We ran r2SCAN+rVV10 on a film of BeAl2O4(101) on ZnO(11-20) and found that its work of separation W_sep is 1.60 J m-2, its minimum distance across the interface d_min is 1.51 angstrom and its interface dipole barrier is -0.611 eV.
When a film of CdCN2(01-12) on Cu2ZnSnS4(100) is calculated with r2SCAN+rVV10, the work of separation W_sep is 0.345 J m-2, the minimum distance across the interface d_min is 1.79 angstrom and the interface dipole barrier is -1.06 eV.